Task: estimate the r2SCAN meta-GGA result for O10Ta3Tl3 (space group I4_1/amd).
Answer: volume 14.0 Å³ per atom

Task: estimate the r2SCAN+rVV10 result for Cd3Te4Zn (space group I-42m).
Answer: shear modulus 16 GPa and Young's modulus 42 GPa